| Crystal | Case | Method | Remark | Highest occupied level relative to vacuum on the atom side [eV] | LUMO energy relative to the vacuum level on the atom's side [eV] |
|---|---|---|---|---|---|
| 1T-HfSe$_{2}$ monolayer, free-standing, with adjacent upper-face and lower-face Se vacancies at minimum separation and one Rh atom | adatom at its adsorption site, supercell with 46 sheet atoms | r2SCAN+rVV10 | the spin state depends on the k-mesh | -4.90 | -4.74 |